α-cristobalite SiO2(101) slab bearing 4.9 single silanols (≡Si-OH) per square nanometer of surface, band of the bend of CH bonded to two O (the lower in wavenumber of 2 such; one mode per cell) at the reacting site after the step O-HfCl3* + HCOOH → O-HfCl2(O2CH)* + HCl (earlier: HfCl4 binds at O-H and loses Cl as HCl), cell area 1.6 nm² by rev-vdW-DF2 (remark: such values missed their lab check in r2SCAN+rVV10; the product may have lower forms) → harmonic wavenumber 1014 cm-1